First-principles data

[DFT-r2SCAN] LaCuZr₂N₄ (P2₁/m, monoclinic), lead substituting for copper, substitution level 1/4: change in average atomic volume = 8.265 %